Calculations on interface diffusion of P along the Rh(111)‖3C-SiC(111) coincidence interface (Si-terminated 3C-SiC) (surface cell ratio 4:3, misorientation 30°, ε1 = 0.7% and ε2 = 0.7% in SiC) with PBEsol (remark: the same calculation in r2SCAN missed its lab check; an idealized interface) yield a relative stability of substitutional P (energy above the lowest-energy P state there) of 0.00 eV, an energy of the P–vacancy pair on the Rh lattice sites above the P ground-state configuration there of 1.15 eV and a P interstitial(cy) energy relative to the P ground-state configuration there of 1.00 eV.

Calculations on the reaction Ir(MeCp)(cod)* + O* → Ir(cyclo[C(CH2)CHCHCHCH])(cod)* + OH* on Ir(111) precovered with 5.0 O per nm² (1.61 nm² cell, cod: 1,5-cyclooctadiene) with r2SCAN+rVV10//rev-vdW-DF2 (remark: the same calculation in rev-vdW-DF2 missed its lab check on clean surfaces' barriers; the clean surface's cell may differ in width) yield a coverage-induced shift of the transition-state energy from its clean-surface value, both relative to the gas phase of 0.52 eV.